Q: What does r2SCAN+rVV10 give for a C atom (bonded to H, 2 C and Mo; C-C 1.47 to 1.48 Å, C-Mo 2.23 Å) of intact adsorbed Mo(C6H6)2 on bare Ru(0001) slab (coverage 0.99 per nm²) (remark: partly dissociated, with a bond stretched by over 18%; at best metastable, as a reacted form is lower)?
A: The C–H bond length is 1.09 Å and the z coordinate relative to the highest non-hydrogen atom of the slab without adsorbate is 2.8 Å.